{"formula": "baddeleyite-type hafnium oxide", "case": "S–N defect pair (SO–NO), charge 0, spin 1/2, on the O site with 4 Hf at a mean 2.20 Å and the O site with 3 Hf at a mean 2.08 Å, about C1 symmetry, nucleus: N with 4 Hf at 2.14 to 2.33 Å, part of the defect and with the most spin", "xc": "HSE", "remark": "this charge is never the stable one", "isotropic hyperfine parameter A_iso of ¹⁴N [MHz]": 33.2, "¹⁴N anisotropic hyperfine constant b (A∥ = a + 2b) [MHz]": 21.9, "¹⁴N quadrupole coupling constant e²qQ/h [MHz]": 3.72, "EFG asymmetry (V_xx − V_yy)/V_zz": 0.08, "integrated spin magnetization in the atom's Voronoi volume [electrons]": 0.449, "spin-up minus spin-down s occupation in the atom's PAW sphere [electrons]": 0.017}
{"formula": "α-cristobalite SiO2(101) with a single-silanol density of 4.9 nm⁻²", "case": "band of the Si-O stretch of OH bonded to Hf and Si (one mode per cell) at the reacting site after the step O-HfI3* + H2O → O-HfI2(OH)* + HI (earlier: HfI4 binds at O-H and loses I as HI), 1.6 nm² cell", "xc": "r2SCAN+rVV10", "remark": "the product may have lower forms", "d_avg of the bonds involved in the stretching mode [Å]": 1.681, "longitudinal Cartesian force constant between the bonded atoms [eV/Å²]": 17.9}